{"formula": "Li2CN2", "sg": "I4/mmm", "case": "+1.5% biaxial strain in the (001) plane", "xc": "LDA", "directionally averaged hole effective mass (harmonic mean) [m_e]": 1.062, "E(ε) − E(0) [meV/atom]": 0.842, "average in-plane stress (tensile positive) [GPa]": 1.051}